Computed values

| Crystal | Symmetry | Case | Theory | Remark | Result |
|---|---|---|---|---|---|
| zircon-type hafnium orthosilicate | - | complex formed by a N-for-O substitution and a B-for-Si substitution, charge-state-specific ground-state geometry | DD-r2SCAN | the supercell may bias an open shell's anisotropy; not checked against measurements | strain derivative of the defect formation energy, dE_f/dε, for biaxial tension in the (001) plane, q = -1, E$_F$ at the VBM 43 meV/%; strain sensitivity of the defect formation energy under [100] uniaxial tensile stress, signed minimum over orientations (q = -1, Fermi level at VBM) -5 meV/%; maximum strain derivative of the defect formation energy over orientations, uniaxial tension along [100], charge state -1, Fermi level at the VBM 45 meV/% |
| α-cristobalite SiO2(101) with 4.9 single silanols per nm² | - | band of the O-H stretch of weakly hydrogen-bonded OH bonded to Si (the higher in wavenumber of 2 such; 2 modes per cell) at the reacting site before the step O-H* + InMe3 → O-InMe2* + CH4, 1.6 nm² cell | rev-vdW-DF2 | - | d$_{avg}$ of the bonds involved in the stretching mode 0.976 angstrom |
| unpassivated (10$\bar{1}$0) face of wurtzite ZnO | - | ordered monolayer of the thiol C7H8S (R-SH → RS* + H*, R = benzyl, H* on a surface anion), 3.98 × 10¹⁴ molecules/cm², 2 per cell | BEEF-vdW on rev-vdW-DF2 geometries | this kind of calculation missed its lab check; such changes were mostly too negative | work function change upon coating (vacuum level shift, no band bending) -0.50 eV |
| diamond cubic Si | Fd-3m | Pt on Si's site next to S on Si's site, net spin 1 μB at charge +1 and 2 μB at charge 0 | r2SCAN | the spin is unsure | generalised configuration coordinate offset ΔQ between the +1 and 0 charge states 1.33 amu^½ Å; maximum atomic displacement between charge states +1 and 0 0.09 angstrom |
| non-crystalline In-Ga oxide of metal composition In:Ga = 1:1 | - | O atom (bonded to 1 In and 2 Ga; 3.38 Å from the defect) at interstitial H (charge +1; as a hydroxyl; nearest metals In at 2.5 Å, In at 2.6 Å, In at 2.7 Å, Ga at 2.8 Å and Ga at 2.8 Å) | r2SCAN | such values missed their lab check; a learned potential made the glass; includes a lasting rearrangement of the glass | ¹⁷O quadrupolar coupling constant C_Q 6.88 MHz; quadrupolar asymmetry parameter η$_Q$ 0.22 |
| amorphous In-Ga-Zn-O (In:Ga:Zn = 1:3:6) | - | Ga atom (neighbours O at 1.86, 1.87 and 1.91 Å; nearest metal Zn at 3.03 Å; 2.13 Å from the defect) with the most spin in its sphere at an O vacancy holding one H (charge 0; as H on metal; the missing O was bonded to 1 In, 1 Ga and 1 Zn; nearest metals Ga at 2.1 Å, Zn at 2.2 Å, In at 2.2 Å, Zn at 3.3 Å and Zn at 3.5 Å) | LAK on r2SCAN geometries | not checked against measurements; a learned potential made the glass; it may ionize in a larger cell; the isotropic part lacks core polarization; this form is never the stable one in HSE06 | Ga-69 isotropic HFCC 3956 MHz; principal value of A(⁶⁹Ga) with the smallest magnitude 3872 MHz; principal ⁶⁹Ga HFCC (middle in magnitude) 3873 MHz; principal ⁶⁹Ga HFCC (largest in magnitude) 4122 MHz |
| gaseous SbH2Br | - | name: bromodihydridoantimony | binary-encounter-Bethe (BEB) theory on G0W0 levels//ωB97X-D3(BJ) | this method missed its lab check | maximum total EI cross section 10.2 Å² |
| aqueous oxidation of the Si-H bond of Si-H at a corner of a ten-atom cage cut from silicon and capped with H, as on a (111) face (a cluster model of silicon) by H2SO5 | - | +3 explicit H2O, [preassociated etchant] = 1 M, one-step oxidation | r2SCAN-D4/SMD//B3LYP-D4 | this method missed its lab check; the change with temperature is unreliable; B3LYP-D4 and ωB97M-V disagree, so the saddle may be misplaced | log₁₀(k$_{TST}$/s⁻¹) per bond (80 °C, [preassociated etchant] = 1 M) 1.4; log₁₀(k$_{TST}$/s⁻¹) per bond (130 °C, [preassociated etchant] = 1 M) 1.8 |
| transition state in the aqueous cleavage of the Ge-H bond of Ge(GeH3)(SiH3)2-H (a cluster model of SiGe) by HF | - | 3 further explicit waters, etchant at 1 mol/L, direct path with no adduct; at this point: Ge-F forms, Ge-H breaks and H transfer | B3LYP-D4/C-PCM | - | Ge(central)–H(leaving) bond length 1.786 angstrom; modulus of the imaginary frequency ω$_i$ 1073 cm-1; length of the partially formed Ge-F bond 2.131 angstrom; angle between the incoming and leaving groups at the reaction center 176 ° |
| non-crystalline In-Ga oxide of metal composition In:Ga = 1:5 | - | O atom (bonded to 1 In and 2 Ga; 3.25 Å from the defect) at interstitial H (charge -1; as H on metal; nearest metals Ga at 1.5 Å, In at 2.3 Å, Ga at 2.3 Å, Ga at 3.5 Å and Ga at 3.5 Å) | LAK on r2SCAN geometries | such values missed their lab check; a learned potential made the glass; usually not the lowest form at this charge; includes a lasting rearrangement of the glass | ¹⁷O quadrupolar coupling constant C_Q 6.55 MHz |
| a Si dangling bond (backed by two Si and one Ge) near the interface of SiO2 on Si0.5Ge0.5(001) strained to Si | - | 0.8 Å into the Si0.5Ge0.5 from interface 2, total charge 0, reaction: Si• + NH3 → Si-NH2 + H | r2SCAN | one path at one site in one model; the bonds that change differ from those named; the released atom ends up bonded, not free; not checked against measurements | E$_{TS}$ relative to neutral DB + NH$_3$(g) 1.25 eV; final-state energy, E$_{FS}$, with the bare neutral dangling bond and NH$_3$ in the gas phase as the energy zero 0.37 eV |
| reaction ScCp2Cl(g) + 8/3 SiH3Cl(g) → ScSi(s) + 1/6 SiCl4(g) + 2 CpH(g) + 3/2 SiCl2(g) + 3 H2(g) | - | - | optB88-vdW//rev-vdW-DF2 | this method missed its lab check, putting depositions too far uphill | electronic reaction energy ΔE$_r$ 3.82 eV; Δ$_r$G at 200 °C, p$_i$ = 1 bar for every gas 1.89 eV; Δ$_r$G at 300 °C, p$_i$ = 1 bar for every gas 1.51 eV; Δ$_r$G at 400 °C, p$_i$ = 1 bar for every gas 1.13 eV |
| bare anatase TiO2(101) | - | reaction SiH3* → SiH2* + H* (further dissociation; following SiH3(NiPr2) → SiH3* + NiPr2*; the grafted Si is bonded to one O of the surface), 1.16 nm² cell | transition-state theory on rev-vdW-DF2//r2SCAN+rVV10 | not checked against measurements | common logarithm of the reaction rate constant over the barrier (s⁻¹) at T = 100 °C 0.2; common logarithm of the reaction rate constant over the barrier (s⁻¹) at T = 200 °C 2.8; common logarithm of the reaction rate constant over the barrier (s⁻¹) at T = 300 °C 4.4; common logarithm of the reaction rate constant over the barrier (s⁻¹) at T = 400 °C 5.6 |
| amorphous Ga$_2$O$_3$ (a-Ga$_2$O$_3$) | - | O atom (bonded to 3 Ga; 2.70 Å from the defect) at interstitial H (charge -1; as H on metal; nearest metals Ga at 1.5 Å, Ga at 2.6 Å, Ga at 2.6 Å, Ga at 2.7 Å and Ga at 3.4 Å) | LAK on r2SCAN geometries | such values missed their lab check; a learned potential made the glass; usually not the lowest form at this charge | ¹⁷O quadrupolar coupling constant C_Q 3.73 MHz |
| GaN (10$\bar{1}$0) (clean surface, in-plane strain +1.5%) | - | reaction NH3(g) → NH2* + H* (dissociative adsorption; NH2 goes to the Ga atom and H to the N atom) at two bonded surface atoms (bare Ga and bare N), 1.35 nm² supercell | RPBE//r2SCAN+rVV10 | r2SCAN+rVV10 missed its lab check on barriers | barrier height referenced to the adsorbed state 0.77 eV; TS energy vs. separated reactants -0.24 eV; reverse barrier 1.12 eV |
| dissociation of adsorbed Cu(acac)2 into Cu(CH$_3$C(O)CHC(CH$_2$)O)(acac)* and H* over Al-terminated θ-CuAl$_2$(001) at a precoverage of 1.6 CH$_3$CH(CH$_2$)CH$_3$ per nm² | - | 1.83 nm² cell, acac: acetylacetonate | rev-vdW-DF2 | this method missed its lab check on clean surfaces' barriers; the surface itself rearranges; counts from the reactant's rearranged layer | transition-state energy relative to the gas-phase reactant -3.93 eV |
| gas-phase ligand-exchange reaction TiHI$_3$ + SiH$_4$ → TiH$_2$I$_2$ + SiH$_3$I | - | - | PBE0-D3(BJ)//ωB97X-D3(BJ) | not checked against measurements; the saddle lies below the separated products | activation enthalpy at 298 K relative to the separated reactants on the singlet surface 54.6 kJ mol⁻¹ |
| GeO2 on Ge(001) | - | Ge atom (bonded to 1 F at 1.73 Å, 1 O at 1.74 Å and 2 Ge at 2.43 to 2.47 Å; bonded to the added F; 0.9 Å into the Ge from the interface) at a Ge dangling bond (backed by two Ge and one O) with added F (charge 0; 0.1 Å into the Ge from the interface) in a stack | HSE06 ΔSCF | atoms' shifts narrowly missed their lab check; one small model of the interface | Ge 2p CLS vs. the average BE inside defect-free Ge 0.95 eV |
| V$_2$AlC (vanadium aluminium carbide) | P6$_3$/mmc | Mg diffusion via vacancies, substituting for Al, as a complex with a vacant Al site | PBEsol on r2SCAN geometries | the same calculation in r2SCAN missed its lab check; diffusion in real samples may be far faster | activation energy of diffusion with equilibrium vacancies, referenced to bulk Al 3.83 eV |
| Mo(110)/wz-Al$_{0.67}$Sc$_{0.33}$N(0001)/Mo(110) heterostructure under short-circuit conditions | - | 8 cation planes thick, ordered alloy with zigzag chains of the rarer cation, bcc Mo strained to fit the film, single domain, with In in place of all the outermost cations at its top interface, polarized away from the top interface, at the interface that the polarization points away from | r2SCAN+rVV10 | not checked against measurements; an interface reacted | out-of-plane separation Δz between the film's outermost cations and the electrode's terminating plane 3.25 angstrom; rumpling of the electrode's first atomic plane 0.65 angstrom; Q$_{Bader}$/A of the electrode's nearer half 10.34 e/nm²; mean QTAIM charge of the outermost N atoms in the film -1.26 e; Δz$_{max}$ of the film's N beyond its outermost cations 3.24 angstrom |
| w-aluminium nitride | - | complex formed by a N vacancy and a Si-for-Al substitution, charge +1, spin 1/2, about Cs symmetry, nucleus: Al with 3 N at 1.87 to 1.89 Å, 3.2 Å from the atom with the most spin | DD-PBE0 on HSE06 geometries | the isotropic part lacks core polarization | isotropic component of the aluminum-27 hyperfine interaction 62.8 MHz; ²⁷Al dipolar hyperfine coupling b (A$_∥$ = a$_{iso}$ + 2b) 7.52 MHz |
| cubic (zinc-blende) ZnS(110) with H$_2$S adsorbed two-thirds molecularly and one-third dissociatively as SH and H, at one molecule per surface Zn site | - | band of the bend of SH bonded to Si and Zn (mixed with the rock of CH3 bonded to Si; the higher in wavenumber of 2 such; one mode per cell) at the reacting site after the step S-H* + SiMe3(NMe2) → S-SiMe3* + HNMe2, 1.2 nm² surface cell | rev-vdW-DF2 | the product may have lower forms | harm. freq. 648 cm-1 |
| 4H-carborundum | - | complex formed by a Si antisite on the C site and an Al-for-Si substitution, on the quasi-cubic site of C and the quasi-cubic site of Si, net spin 1 μB at charge 0 and 0 μB at charge -1 | r2SCAN | the pair isn't bound at some charges; such barriers missed their lab check, and real ones can be far lower | classical activation energy for electron capture at charge 0, from the CC diagram 0.71 eV; Marcus-theory energy barrier to electron capture, initial charge 0 0.77 eV; hole capture barrier from Marcus theory (initial charge state -1) 0.32 eV |
| non-crystalline In-Zn oxide of metal composition In:Zn = 2:1 | - | Zn atom (bonded to 4 O at 1.97 to 2.09 Å), undefected host, quenched structure no. 3 | r2SCAN | such values missed their lab check; a learned potential made the glass; the sign means little, as η is near 1 | zinc-67 quadrupolar coupling C_Q 21.4 MHz; quadrupolar asymmetry parameter η$_Q$ 0.99 |
| Al(CH$_3$)$_3$* dissociation to Al(CH$_3$)$_2$* and CH$_3$* on the Al-terminated RuAl(100) surface at a precoverage of 13.0 F nm⁻² | - | supercell area of 1.07 nm² | rev-vdW-DF2 | this method puts whole depositions too far uphill; the surface itself rearranges; the layer rearranges into a higher form than its reference, and a lower one may exist | surface reaction energy ΔE, each adsorbate in its own cell -0.88 eV |
| monoclinic ZrO2(010) between TiN(001) electrodes | - | added Cl atom (bonded to 2 Zr at 2.53 to 2.61 Å and 1 Ti at 2.54 Å; 2.3 Å into the monoclinic ZrO2(010) from the electrode's outer plane) at Cl on O's site (2.3 Å into the monoclinic ZrO2(010) from the electrode's outer plane) in a stack | LAK ΔSCF on r2SCAN geometries | atoms' shifts narrowly missed their lab check; one small model of the interface; the stack has a lower, rebuilt form; includes a wider rearrangement of the stack; the stack's own moments are left out; the oxide's binding energies are probably too high | Cl 2p3/2 core-electron binding energy (CEBE) from the Fermi level, with one-line calibration to experiment 199.97 eV |
| gaseous AlH(SiH3) | - | name: hydrido(silyl)aluminium | binary-encounter-Bethe (BEB) theory on G0W0 levels//ωB97X-D3(BJ) | not checked against measurements | total electron impact ionisation cross-section at 8 eV 0.0623 Å²; total electron impact ionisation cross-section at 10 eV 0.519 Å²; total electron impact ionisation cross-section at 12 eV 1.27 Å²; total electron impact ionisation cross-section at 15 eV 2.95 Å²; total electron impact ionisation cross-section at 20 eV 5.49 Å²; total electron impact ionisation cross-section at 30 eV 8.24 Å² |
| the gas-phase ligand exchange ScCp2Cl + Si2H6 → ScHCp2 + SiH3SiH2Cl | - | - | ωB97X-D3(BJ) | - | change in entropy from reactants to products at 298 K and 1 bar 13.4 J/(mol K); zero-point energy difference (products minus reactants) -4.7 kJ mol⁻¹ |
| Al1 Sc1 | Pm$\bar{3}$m | - | PBEsol on rescaled r2SCAN geometries | not checked against measurements | bulk ballistic conductance per unit area along [110] at room temperature 0.381 ×10¹⁵ S/m² |
| Al(CH$_3$)$_3$* ⟶ Al(CH$_3$)$_2$* + CH$_3$* on Al/Ir-terminated IrAl(110) with an F areal density of 9.8 atoms per nm² | - | supercell area of 1.02 nm² | rev-vdW-DF2 | this method missed its lab check on clean surfaces' barriers; the surface itself rearranges; the layer rearranges into a higher form than its reference, and a lower one may exist; an adsorbed state may be short-lived; it may split as it lands; the layer has a lower arrangement that the search missed; the search may have missed a lower arrangement of the layer; may include a further rebuilding of the surface; an earlier saddle may be higher | E$_{TS}$ − E$_{IS}$, with the adsorbed reactant as initial state 0.15 eV |
| the aqueous oxidation of the Si-Si bond of SiH(OSiH3)(SiH3)-SiH3 (a cluster model of silicon's native oxide) by peracetic acid with HF | - | 3 further explicit waters, etchant at 1 mol/L, its parts already together, multistep oxidation | ωB97M-V/C-PCM//B3LYP-D4 | this method missed its lab check | Gibbs free energy barrier at 25 °C (largest rise from the reactants or any preceding minimum) 100.1 kJ mol⁻¹; log₁₀(k$_{TST}$/s⁻¹) per bond (25 °C, [preassociated etchant] = 1 M) -4.7 |
| an O vacancy with added H near the interface of Al2O3 on 4H-SiC(0001) | - | 0.8 Å into the amorphous Al2O3 from interface 1, the Si face, (0001), of 4H-SiC against Al2O3 | TASK | one site in one model; a metastable level in HSE06; the passivant doesn't stay bonded at the defect; the same calculation in HSE06 missed its lab check | ε(+3/+2) − E$_{VBM}$, 4H-SiC 0.50 eV |